Simulation summary

| formula | system | functional | remark | result |
|---|---|---|---|---|
| reaction Rh(CH2CHCH2)3* + O* → Rh(CH2CHCH2)2* + CH2CHCH2O* on Rh(111) precovered with 5.7 CO per nm² | lateral cell area: 1.57 nm² | harmonic transition-state theory on optB88-vdW//rev-vdW-DF2 | the same calculation in rev-vdW-DF2 missed its lab check on clean surfaces' barriers; the barrier may be too low, as DFT didn't follow the whole path; DFT didn't follow the whole path | log10 of the forward rate constant in s⁻¹ (200 °C, per site at unit coverages) -2.5; log10 of the forward rate constant in s⁻¹ (300 °C, per site at unit coverages) 0.3; log10 of the forward rate constant in s⁻¹ (400 °C, per site at unit coverages) 2.2; log10 of the backward rate constant in s⁻¹ (300 °C, per site at unit coverages) -11.8 |
| reaction Ru(PhEt)* + O* → Ru* + cyclo[C(CH2CH3)(O)CHCHCHCHCH]* on Ru(0001) | PhEt: ethylbenzene | harmonic transition-state theory on RPBE//rev-vdW-DF2 | only an estimate, as no saddle converged | log10 of the forward rate constant in s⁻¹ (200 °C, per site at unit coverages) -16.3; log10 of the forward rate constant in s⁻¹ (300 °C, per site at unit coverages) -11.5; log10 of the forward rate constant in s⁻¹ (400 °C, per site at unit coverages) -8.2; log10 of the backward rate constant in s⁻¹ (300 °C, per site at unit coverages) 2.9 |
| scission of surface-bound COOH into surface-bound CO and OH on W(110) | - | harmonic transition-state theory on RPBE//rev-vdW-DF2 | - | log10 of the forward rate constant in s⁻¹ (200 °C) 9.1; log10 of the forward rate constant in s⁻¹ (300 °C) 9.8; log10 of the forward rate constant in s⁻¹ (400 °C) 10.3; log10 of the backward rate constant in s⁻¹ (300 °C, per site at unit coverages) 0.4 |
| reaction AlH2(acac)* → AlH2* + acac* on Al-terminated θ-CuAl2(001) | acac: acetylacetonate | harmonic transition-state theory on RPBE//rev-vdW-DF2 | the surface itself rearranges; DFT didn't follow the whole path | log10 of the forward rate constant in s⁻¹ (200 °C) 4.6; log10 of the forward rate constant in s⁻¹ (300 °C) 6.1; log10 of the forward rate constant in s⁻¹ (400 °C) 7.2; log10 of the backward rate constant in s⁻¹ (300 °C, per site at unit coverages) 6.6 |
| reaction Si2H6* → 2 SiH3* on Ni-terminated δ-Ni2Si(100) (axes b < a < c) | - | harmonic transition-state theory on RPBE//rev-vdW-DF2 | an earlier saddle may be higher; it probably has a faster way to split | log10 of the forward rate constant in s⁻¹ (200 °C) 4.2; log10 of the forward rate constant in s⁻¹ (300 °C) 5.9; log10 of the forward rate constant in s⁻¹ (400 °C) 7.1; log10 of the backward rate constant in s⁻¹ (300 °C, per site at unit coverages) 0.9; log10 of the reaction probability per collision from the gas (300 °C) 0.0 |
| reaction tmeda* → CH3N(CH3)CH2CHN(CH3)CH3* + H* on Ni/Si-terminated NiSi(010) (axes b < a < c) | tmeda: tetramethylethylenediamine | harmonic transition-state theory on RPBE//rev-vdW-DF2 | the reactant is unbound in this method, so this means little | log10 of the forward rate constant in s⁻¹ (200 °C) 6.1; log10 of the forward rate constant in s⁻¹ (300 °C) 7.5; log10 of the forward rate constant in s⁻¹ (400 °C) 8.5 |
| dissociation of adsorbed AlH2(N(CH3)2) into adsorbed AlH2 and adsorbed N(CH3)2 on Al/Sc-terminated Al3Sc(111) | - | harmonic transition-state theory on r²SCAN+rVV10//rev-vdW-DF2 | the same calculation in rev-vdW-DF2 missed its lab check on barriers | log10 of the forward rate constant in s⁻¹ (200 °C) 5.9; log10 of the forward rate constant in s⁻¹ (300 °C) 7.2; log10 of the forward rate constant in s⁻¹ (400 °C) 8.1; log10 of the backward rate constant in s⁻¹ (300 °C, per site at unit coverages) 8.8; log10 of the reaction probability per collision from the gas (300 °C) 0.0 |
| CHNH(ads) → HCN(ads) + H(ads) on Si-terminated IrSi(011) (axes b < a < c) | - | harmonic transition-state theory on rev-vdW-DF2 | this method missed its lab check on barriers | log10 of the forward rate constant in s⁻¹ (200 °C) -2.5; log10 of the forward rate constant in s⁻¹ (300 °C) 0.3; log10 of the forward rate constant in s⁻¹ (400 °C) 2.2; log10 of the backward rate constant in s⁻¹ (300 °C, per site at unit coverages) 4.9 |
| the reaction MoBr4* → MoBr3* + Br* on Si-terminated tetragonal MoSi2(112) | - | harmonic transition-state theory on rev-vdW-DF2 | this method missed its lab check on barriers; it probably has a faster way to split | log10 of the forward rate constant in s⁻¹ (200 °C) 12.0; log10 of the forward rate constant in s⁻¹ (300 °C) 12.1; log10 of the forward rate constant in s⁻¹ (400 °C) 12.2; log10 of the backward rate constant in s⁻¹ (300 °C, per site at unit coverages) -5.7; log10 of the reaction probability per collision from the gas (300 °C) 0.0 |
| reaction MoCp(CO)2(NO)* → Mo(CO)2(NO)* + (Cp)* on Mo(111) | - | harmonic transition-state theory on optB88-vdW//rev-vdW-DF2 | the same calculation in rev-vdW-DF2 missed its lab check on barriers; it probably has a faster way to split | log10 of the forward rate constant in s⁻¹ (200 °C) 6.8; log10 of the forward rate constant in s⁻¹ (300 °C) 8.0; log10 of the forward rate constant in s⁻¹ (400 °C) 8.9; log10 of the backward rate constant in s⁻¹ (300 °C, per site at unit coverages) 5.2; log10 of the reaction probability per collision from the gas (300 °C) 0.0 |
| NbBr5* + H* -> NbBr4* + HBr* step on the Si-terminated NbSi2(10-12) slab | - | harmonic transition-state theory on r²SCAN+rVV10//rev-vdW-DF2 | the same calculation in rev-vdW-DF2 missed its lab check on barriers; a lower path, on which other bonds change too, may exist; probably too high; only an estimate, as no saddle converged; further bonds break past the saddle | log10 of the forward rate constant in s⁻¹ (200 °C, per site at unit coverages) -1.8; log10 of the forward rate constant in s⁻¹ (300 °C, per site at unit coverages) 1.1; log10 of the forward rate constant in s⁻¹ (400 °C, per site at unit coverages) 3.1; log10 of the backward rate constant in s⁻¹ (300 °C, per site at unit coverages) 6.7 |
| reaction Al(N(CH3)2)2(CH3)* → Al(N(CH3)2)(CH3)* + N(CH3)2* on Al-terminated Al3Ta(110) | - | harmonic transition-state theory on rev-vdW-DF2 | this method missed its lab check on barriers | log10 of the forward rate constant in s⁻¹ (200 °C) 4.1; log10 of the forward rate constant in s⁻¹ (300 °C) 5.6; log10 of the forward rate constant in s⁻¹ (400 °C) 6.8; log10 of the backward rate constant in s⁻¹ (300 °C, per site at unit coverages) 6.6; log10 of the reaction probability per collision from the gas (300 °C) 0.0 |
| reaction cyclo[CH2CH2CH2CH2CH2]* → cyclo[CH2CH2CH2CH2CH]* + H* on Al-terminated γ-TiAl(110) | - | harmonic transition-state theory on rev-vdW-DF2 | this method missed its lab check on barriers | log10 of the forward rate constant in s⁻¹ (200 °C) -1.6; log10 of the forward rate constant in s⁻¹ (300 °C) 0.8; log10 of the forward rate constant in s⁻¹ (400 °C) 2.4; log10 of the backward rate constant in s⁻¹ (300 °C, per site at unit coverages) 2.5; log10 of the reaction probability per collision from the gas (300 °C) -11.8 |
| splitting of chemisorbed CHOH into adsorbed COH and a hydrogen adatom on Si-terminated Mo3Si(110) | - | harmonic transition-state theory on r²SCAN+rVV10//rev-vdW-DF2 | the same calculation in rev-vdW-DF2 missed its lab check on barriers | log10 of the forward rate constant in s⁻¹ (200 °C) 5.4; log10 of the forward rate constant in s⁻¹ (300 °C) 6.9; log10 of the forward rate constant in s⁻¹ (400 °C) 8.0; log10 of the backward rate constant in s⁻¹ (300 °C, per site at unit coverages) 10.0 |
| the reaction SiH2F* → SiHF* + H* on Si-terminated C49-TiSi2(021) (axes a < c < b) | - | harmonic transition-state theory on optB88-vdW//rev-vdW-DF2 | the same calculation in rev-vdW-DF2 missed its lab check on barriers; the surface itself rearranges | log10 of the forward rate constant in s⁻¹ (200 °C) 7.9; log10 of the forward rate constant in s⁻¹ (300 °C) 8.7; log10 of the forward rate constant in s⁻¹ (400 °C) 9.3; log10 of the backward rate constant in s⁻¹ (300 °C, per site at unit coverages) 7.7 |
| elementary step BH2OC(CH3)(CHC(CH3)(O))* → BHOC(CH3)(CHC(CH3)(O))* + H* over the Ni(111) slab | - | harmonic transition-state theory on r²SCAN+rVV10//rev-vdW-DF2 | the same calculation in rev-vdW-DF2 missed its lab check on barriers | log10 of the forward rate constant in s⁻¹ (200 °C) 12.2; log10 of the forward rate constant in s⁻¹ (300 °C) 12.4; log10 of the forward rate constant in s⁻¹ (400 °C) 12.6; log10 of the backward rate constant in s⁻¹ (300 °C, per site at unit coverages) 9.7; log10 of the reaction probability per collision from the gas (300 °C) 0.0 |
| decomposition of adsorbed Al(CH3CH(CH2)CH3)3F to adsorbed Al(CH3CH(CH2)CH3)2F and adsorbed CH3CH(CH2)CH3 on RhAl(110) terminated by both Al and Rh | - | harmonic transition-state theory on optB88-vdW//rev-vdW-DF2 | the same calculation in rev-vdW-DF2 missed its lab check on barriers | log10 of the forward rate constant in s⁻¹ (200 °C) 5.1; log10 of the forward rate constant in s⁻¹ (300 °C) 6.5; log10 of the forward rate constant in s⁻¹ (400 °C) 7.6; log10 of the backward rate constant in s⁻¹ (300 °C, per site at unit coverages) 1.3 |
| reaction Ir(Me-amd)* → Ir(CH3NC(CH3)NCH2)* + H* on Al/Ir-terminated IrAl(110) | Me-amd: N,N'-dimethylacetamidinate | harmonic transition-state theory on optB88-vdW//rev-vdW-DF2 | the same calculation in rev-vdW-DF2 missed its lab check on barriers | log10 of the forward rate constant in s⁻¹ (200 °C) 7.8; log10 of the forward rate constant in s⁻¹ (300 °C) 8.4; log10 of the forward rate constant in s⁻¹ (400 °C) 8.9; log10 of the backward rate constant in s⁻¹ (300 °C, per site at unit coverages) 7.4 |
| the reaction MoH2(Cp)* → MoH2* + (Cp)* on Mo/N-terminated β-Mo2N(001) | - | harmonic transition-state theory on rev-vdW-DF2 | this method missed its lab check on barriers; no saddle, and the path may rise further | log10 of the forward rate constant in s⁻¹ (200 °C) -1.5; log10 of the forward rate constant in s⁻¹ (300 °C) 1.0; log10 of the forward rate constant in s⁻¹ (400 °C) 2.7; log10 of the backward rate constant in s⁻¹ (300 °C, per site at unit coverages) 6.3 |
| reaction Ta(N(CH3)2)4(NH)* → Ta(N(CH3)2)4* + NH* on N-terminated ε-TaN(10-11) | - | harmonic transition-state theory on optB88-vdW//rev-vdW-DF2 | the same calculation in rev-vdW-DF2 missed its lab check on barriers; no saddle was found on the path | log10 of the forward rate constant in s⁻¹ (200 °C) 8.1; log10 of the forward rate constant in s⁻¹ (300 °C) 9.0; log10 of the forward rate constant in s⁻¹ (400 °C) 9.7; log10 of the backward rate constant in s⁻¹ (300 °C, per site at unit coverages) 5.8 |
| splitting of chemisorbed CHNH into adsorbed HCN and a hydrogen adatom on Si-terminated Mo5Si3(110) | - | harmonic transition-state theory on RPBE//rev-vdW-DF2 | - | log10 of the forward rate constant in s⁻¹ (200 °C) 1.2; log10 of the forward rate constant in s⁻¹ (300 °C) 3.4; log10 of the forward rate constant in s⁻¹ (400 °C) 4.9; log10 of the backward rate constant in s⁻¹ (300 °C, per site at unit coverages) 3.3 |
| the reaction Ir(EtCp)(cod)* → Ir(cyclo[C(CHCH3)CHCHCHCH])(cod)* + H* on Ir(111) precovered with 1.2 (EtCp) per nm² | 1.61 nm² cell, cod: 1,5-cyclooctadiene | harmonic transition-state theory on RPBE//rev-vdW-DF2 | the barrier may be too high, as the path starts above the reactants' lowest state; may be too fast, as any rise to the separated fragments isn't counted; the reactant is unbound in this method, so this means little | log10 of the forward rate constant in s⁻¹ (200 °C) 1.9; log10 of the forward rate constant in s⁻¹ (300 °C) 3.7; log10 of the forward rate constant in s⁻¹ (400 °C) 5.0 |
| CH2N* → HCN* + H* on Al/Ni-terminated NiAl(110) | - | harmonic transition-state theory on RPBE//rev-vdW-DF2 | - | log10 of the forward rate constant in s⁻¹ (200 °C) -0.7; log10 of the forward rate constant in s⁻¹ (300 °C) 1.8; log10 of the forward rate constant in s⁻¹ (400 °C) 3.5; log10 of the backward rate constant in s⁻¹ (300 °C, per site at unit coverages) 5.2 |
| SiH3SiH2SiH2* dissociation to SiH3SiH2* + SiH2* on TaSi2(10-12)-Si | - | harmonic transition-state theory on r²SCAN+rVV10//rev-vdW-DF2 | the same calculation in rev-vdW-DF2 missed its lab check on barriers | log10 of the forward rate constant in s⁻¹ (200 °C) 7.2; log10 of the forward rate constant in s⁻¹ (300 °C) 8.3; log10 of the forward rate constant in s⁻¹ (400 °C) 9.0; log10 of the backward rate constant in s⁻¹ (300 °C, per site at unit coverages) 1.5 |